Compound & System & Method & Remark & Result \\
\hline
fluorinated (110) surface of rutile TiO2 with 5.2 terminal and 5.2 bridging F atoms per nm² & O atom (bonded to H and C, and to Ti of the surface; donating an H bond to F) of intact adsorbed MeOH, surface concentration Γ = 0.87 nm⁻² & r2SCAN on r2SCAN+rVV10 geometries & one of several forms of this termination; the surface is metastable, as it has a lower form & O Bader charge (ground state) -1.19 e; Bader charge on O in the core-hole state, including the charge of the hole -0.76 e; extra electrons in the adsorbate's Bader volumes with the core hole relative to the ground state (overestimate of charge transfer) 0.23 \\
amorphous Ga-Zn-O with Ga:Zn = 5:1 & Ga atom (bonded to 4 O; 3.86 Å from the defect) at an O vacancy with one H 4.0 Å away (charge +1; as H on metal; the missing O was bonded to 3 Ga; the metals nearest to the vacant site are Ga at 1.7 Å, Ga at 2.1 Å, Ga at 2.4 Å, Ga at 3.0 Å and Ga at 3.4 Å) & HSE06 on r2SCAN geometries & such values missed their lab check; a learned potential made the glass; includes a lasting rearrangement of the glass; the sign means little, as η is near 1 & C_Q(⁷¹Ga) -19.6 MHz \\